Computed values

Within r2SCAN+SOC, ordered Si0.5Ge0.125Sn0.375 (Pmm2, orthorhombic) is found to have a density of states within about 0.2 eV of the Fermi level of 0.018 states/eV per atom. Within r²SCAN, Nb4N3 (Cmmm, orthorhombic) is found to have a density of states within about 0.2 eV of the Fermi level of 0.477 states/eV per atom. In2AuZr (P4/mmm, tetragonal) was studied in LDA, where its density of states within about 0.2 eV of the Fermi level equals 0.400 states/eV per atom and its mean Fermi velocity equals 5.880 10⁵ m/s. Within r2SCAN+D3(BJ)-ATM, TiF (R-3m) is found to have a density of states within about 0.2 eV of the Fermi level of 0.328 states/eV per atom and a mean Fermi velocity of 1.568 10⁵ m/s. CuRuIrTi (Pmmm, orthorhombic) was studied in LDA, where its density of states within about 0.2 eV of the Fermi level equals 0.984 states/eV per atom and its mean Fermi velocity equals 3.175 10⁵ m/s. Au4Pd2Ba (I4/mmm, tetragonal) was studied in PBEsol, where its density of states within about 0.2 eV of the Fermi level equals 0.381 states/eV per atom, its shear modulus (Hill average) equals 35.87 GPa, its Young's modulus (Hill average) equals 97.83 GPa, its elastic constant C11 equals 159.3 GPa, its elastic constant C12 equals 121.5 GPa and its elastic constant C13 equals 80.03 GPa. Zr4Si2CN (P-3m1, trigonal) was studied in optB86b-vdW, where its density of states within about 0.2 eV of the Fermi level equals 0.376 states/eV per atom. Within SCAN, GaNbSc2C (P4/mmm, tetragonal) is found to have a density of states within about 0.2 eV of the Fermi level of 0.573 states/eV per atom.